DFT results

WO3 in P2/c by r²SCAN → incompressibility 69 GPa; vs measured: WO3 (P21/c): bulk modulus = 27 GPa